Calculated properties

Formula & Space group & Method & Remark & Result \\
\hline
AuI3Zn & C2/m & rev-vdW-DF2 & doubtful: the cell's symmetry or starting geometry may have kept it from a lower structure & calculated band gap 0.61 eV \\
Tl$_{2}$CaPbBr$_{6}$ & Fm$\bar{3}$m, #225 & B3LYP & - & volume 41.0 Å³ per atom \\
ZrRuIr$_{2}$ & P4/mmm, #123 & optB88-vdW & - & elastic constant C13 213.0 GPa; elastic constant C33 373.1 GPa; elastic constant C44 171.9 GPa; Poisson's ratio (Hill average) 0.299; longitudinal speed of sound in a polycrystal 5.288 km/s; transverse speed of sound in a polycrystal 2.830 km/s \\
SrRu$_{2}$SiP & I4mm, #107 & PET-OMat-S (machine-learned potential) & - & bulk modulus 79 GPa \\